Computed values

SiO₂ (amorphous, 4.1 surface OH per nm²), surface O atom (bonded to H and Si, and to B of the adsorbate; donating an H bond to O; 0.1 Å below the adsorbate-free surface's top heavy atom) beside intact adsorbed BH3, 0.69 nm⁻² coverage by r²SCAN+rVV10 (remark: one small patch, and a learned potential made the glass; the surface is metastable, as it has a lower form; at best metastable, as a reacted form is lower) → oxygen–hydrogen bond length 1.01 Å, oxygen–silicon bond length 1.64 Å, surface–adsorbate O–B bond length 1.65 Å, H···O distance of the donated hydrogen bond 1.51 Å
Al₂O₃ (amorphous, 7.2 surface OH per nm²), surface O atom (bonded to H and 2 Al; donating an H bond to O; 2.5 Å below the adsorbate-free surface's top heavy atom) beside intact adsorbed AlHMe2, 0.90 nm⁻² coverage by r²SCAN+rVV10 (remark: one small patch, and a learned potential made the glass; the surface is metastable, as it has a lower form; a bond of the surface opens) → oxygen–hydrogen bond length 1.01 Å, shortest O–Al bond length 1.79 Å, max. O-Al bond distance 1.80 Å, H···O distance of the donated hydrogen bond 1.64 Å
hydroxylated monoclinic ZrO₂ (1̄11) facet with 4.5 μ-OH groups per nm², surface O atom (bonded to H and Zr, and to Si of the adsorbate; donating an H bond to I; 0.7 Å above the adsorbate-free surface's top heavy atom) beside reacted SiH2I2 (split into SiH2 (on O and Zr), I (on Zr) and I (with no bond to the surface)), 0.75 nm⁻² coverage by r²SCAN+rVV10 (remark: other products may be lower) → oxygen–hydrogen bond length 1.01 Å, oxygen–zirconium bond length 2.37 Å, surface–adsorbate O–Si bond length 1.66 Å, H···I distance of the donated hydrogen bond 2.36 Å
bare Rh(111), O atom (bonded to H and C, and to Rh of the surface; donating an H bond to O) of intact adsorbed acetylacetone (enol), coverage 1.01 per nm² by r²SCAN+rVV10 → oxygen–hydrogen bond length 1.01 Å, oxygen–carbon bond length 1.40 Å, bond length between adsorbate O and surface Rh 2.33 Å, H···O distance of the donated hydrogen bond 1.62 Å, height relative to the topmost heavy atom of the surface before adsorption 2.3 Å
hydroxylated monoclinic HfO₂ (1̄11) facet with 2.3 terminal OH and 2.3 μ-OH groups per nm², surface O atom (bonded to H and Hf, and to Al of the adsorbate; 0.1 Å above the adsorbate-free surface's top heavy atom) beside intact adsorbed AlCl3, 0.76 nm⁻² coverage by r²SCAN+rVV10 → oxygen–hydrogen bond length 0.96 Å, oxygen–hafnium bond length 2.11 Å, surface–adsorbate O–Al bond length 1.81 Å
hydroxylated MgO(111), with 13.1 bridging OH per nm², surface O atom (bonded to H and 3 Mg, and to Al of the adsorbate; donating 2 H bonds to O; 0.3 Å above the adsorbate-free surface's top heavy atom) beside intact adsorbed AlMe2Cl, coverage 1.09 per nm² by r²SCAN+rVV10 → oxygen–hydrogen bond length 0.98 Å, shortest O–Mg bond length 2.22 Å, max. O-Mg bond distance 2.34 Å, surface–adsorbate O–Al bond length 1.86 Å, minimum hydrogen–acceptor distance in hydrogen bonds donated to oxygen 1.96 Å
clean NiSi(010) (Pnma setting, b the shortest axis), O atom (bonded to H and C, and to Ni of the surface) of intact adsorbed EtCOOH, 0.89 nm⁻² coverage by r²SCAN+rVV10 (remark: the thin slab distorts; the surface is metastable, as it has a lower form; at best metastable, as a reacted form is lower; a bond of the surface opens) → oxygen–hydrogen bond length 0.98 Å, oxygen–carbon bond length 1.48 Å, bond length between adsorbate O and surface Ni 2.08 Å, height relative to the topmost heavy atom of the surface before adsorption 1.7 Å
pristine molybdenum (110) substrate, O atom (bonded to H and C, and to Mo of the surface) of intact adsorbed EtCOOH, 0.89 nm⁻² coverage by r²SCAN+rVV10 → oxygen–hydrogen bond length 0.97 Å, oxygen–carbon bond length 1.44 Å, bond length between adsorbate O and surface Mo 2.24 Å, height relative to the topmost heavy atom of the surface before adsorption 2.2 Å
clean (101) face of TiO₂ in the anatase structure, O atom (bonded to H and C; donating an H bond to O) of intact adsorbed HCOOH, 0.86 nm⁻² coverage by r²SCAN+rVV10 → oxygen–hydrogen bond length 1.03 Å, oxygen–carbon bond length 1.29 Å, H···O distance of the donated hydrogen bond 1.51 Å, height relative to the topmost heavy atom of the surface before adsorption 2.1 Å